First-principles data

r²SCAN, from the optical spectrum gives Sc6CrS8 (I4/mmm, #139) an ωp,intra of 4.46 eV.
r²SCAN+D4 gives WTe2O7 (Pmn21, #31) an average volume per atom of 15.7 Å³ per atom.